Simulation summary

With LDA, we obtain for Pb_W (site 2 of 2) in N₇Nb₂Ti₃W₂ [P3m1] (Pb doping level: 12.5%) a density of states within about 0.4 eV of the Fermi energy of 0.409 states/eV per atom.